r2SCAN-D4/SMD//B3LYP-D4 predicts that the aqueous-phase reaction of HO2⁻ with the silicon cluster model Si(SiH3)2(OH)-SiH3 that breaks the Si–Si bond but not the O–O bond (3 extra explicit H2O, [etchant] = 1 M, associative pathway) (remark: this method missed its lab check) has a ΔG of the product complex vs. separated reactants (25 °C) of -81.8 kJ mol⁻¹.
r2SCAN-D4/SMD//B3LYP-D4 gives the aqueous cleavage of the Si-O bond of Si(OH)2-O in the ring Si(OH)2O(SiH2O) (a cluster model of strained SiO2) by acid hydrolysis with H3O⁺ (3 extra explicit H2O, [etchant] = 1 M, associative pathway) (remark: this method missed its lab check; probably too high, as the hydronium must stay beside the bond) a ΔG of the product complex vs. separated reactants (25 °C) of -66.4 kJ mol⁻¹.